DFT results

According to PBEsol on HSE06 geometries, substitutional Ni (Ni_Si) in diamond cubic Si in Fd3̄m, cubic (charge -2, spin 1, about C3v symmetry, nucleus: Si with 1 Ni at 2.26 Å and 3 Si at 2.33 to 2.34 Å, 2.26 Å from the atom with the most spin) (remark: rough, as it's sensitive to the k-mesh; the isotropic part lacks core polarization) has a ²⁹Si Fermi contact term of -2.44 MHz and a ²⁹Si anisotropic hyperfine parameter b (with A∥ = a + 2b) of -1.85 MHz.

At the r2SCAN on HSE06 geometries level, the As-vacancy pair (As_Si–V_Si) in 4H-CSi in P6₃mc, hexagonal (4H polytype, charge -2, spin 1/2, on the quasi-cubic site of Si and the quasi-cubic site of Si, about C1 symmetry, nucleus: Si with 4 C at 1.84 to 1.90 Å, 1.84 Å from the atom with the most spin) (remark: the isotropic part lacks core polarization) shows a ²⁹Si Fermi contact term of 30.1 MHz and a ²⁹Si anisotropic hyperfine parameter b (with A∥ = a + 2b) of 1.06 MHz.